Calculated properties

LDA predicts that BaMn₂O₆Sn (space group P4/mmm) has a net magnetic moment μ of 0.59 μ_B/atom.
r2SCAN predicts that an isolated sheet of ReSSe has a N(E) within ~0.2 eV of EF of 0.571 states/eV per atom.
PBE predicts that MgZnO2 (space group P3m1) (+1% biaxial strain in the (10-10) plane) has a strain energy of 1.282 meV/atom and a ⟨σ∥⟩ (tension positive) of 1.744 GPa.
SevenNet-l3i5 (machine-learned potential) gives Au₂NNa (space group P4/mmm) an enthalpy of formation of 0.31 eV/atom.